{"formula": "(110)-oriented B3 MgO surface", "xc": "DFT (r2SCAN)", "surface energy [J/m2]": 1.52, "observed": "MgO (Fm-3m): mean surface energy = 1 J/m² (298 K)"}